Task: estimate the optB88-vdW result for a bismuth substitutional on sulfur (Bi_S) in metacinnabar (mercury sulfide) (1/16 substitution) (remark: doubtful: it includes the strain energy of another functional's geometry).
Answer: energy of substitution 1.9 eV

Q: What does r2SCAN+D3(BJ) give for Sn substituting for P in In3GaPSb3 in P1 (1 in 4) (remark: doubtful: it includes the strain energy of another functional's geometry)?
A: The energy of substitution is 1.1 eV.

Task: estimate the GGA-PBEsol result for a copper substitutional on magnesium (Cu_Mg) in Pt3Mg2Si in #166 (1/8 substitution).
Answer: energy of substitution 1.6 eV

Task: estimate the SevenNet-l3i5 (machine-learned potential) result for Pb substituting for Mn in MnAl12 in Im-3 (1 in 4).
Answer: energy of substitution 3.7 eV

Q: What does HSE give for Cr substituting for Si in Ba3SiO5 in I4/mcm (1 in 4) (remark: doubtful: it includes the strain energy of another functional's geometry)?
A: The energy of substitution is 3.7 eV.

Q: What does HSE give for a zinc substitutional on indium (Zn_In) in ordered PdIn0.75Al0.25 in #146 (1/12 substitution) (remark: doubtful)?
A: The energy of substitution is 0.4 eV.

Task: estimate the HSE result for a copper substitutional on silicon (Cu_Si) in ordered LaNiGe0.5Si0.5 in #99 (1/4 substitution).
Answer: energy of substitution 1.7 eV

Task: estimate the N12 result for a tellurium substitutional on arsenic (Te_As) (site 1 of 5) in GaIn5As5Sb in #8 (1/15 substitution) (remark: doubtful).
Answer: energy of substitution 0.2 eV

Task: estimate the HSE result for a silver substitutional on copper (Ag_Cu) in Ga2CuSc in #63 (1/8 substitution) (remark: doubtful: it includes the strain energy of another functional's geometry).
Answer: energy of substitution 0.5 eV

Q: What does GGA-PBEsol give for a zinc substitutional on gallium (Zn_Ga) in Ga2MoTi2 in #127 (1/12 substitution)?
A: The energy of substitution is 1.1 eV.

Q: What does MACE-MPA-0 (machine-learned potential) give for a strontium substitutional on barium (Sr_Ba) in InAg2MgBa in #119 (1/5 substitution)?
A: The energy of substitution is 0.0 eV.

Q: What does WC give for a phosphorus substitutional on arsenic (P_As) in Rh2Ca2As in #2 (1/6 substitution) (remark: doubtful: it includes the strain energy of another functional's geometry)?
A: The energy of substitution is -0.5 eV.

Q: What does HSE give for a vanadium substitutional on tantalum in Al5Zn2Ta in #12 (1/4 substitution) (remark: doubtful: it includes the strain energy of another functional's geometry)?
A: The energy of substitution is 0.2 eV.

Q: What does r2SCAN+D4 give for an indium substitutional on thallium (In_Tl) in TlKO2 in #166 (1/13 substitution) (remark: doubtful: it includes the strain energy of another functional's geometry)?
A: The energy of substitution is -2.5 eV.

Q: What does rVV10 give for a chlorine substitutional on selenium (Cl_Se) (3-fold site) in laitakarite (Bi4Se3) in #166 (1/12 substitution)?
A: The energy of substitution is -0.4 eV.

Task: estimate the MS-PBEl result for a hafnium substitutional on copper (Hf_Cu) in 3R-CuScO2 (1/7 substitution) (remark: doubtful: it includes the strain energy of another functional's geometry).
Answer: energy of substitution -0.5 eV